Crystal & Symmetry & Functional & Cell volume per atom [Å³ per atom] \\
\hline
U$_2$Ca$_4$O$_9$ & C2/c, no. 15 & r2SCAN & 15 \\
RbFe(CO3)2 & R-3m & HSE06 & 13 \\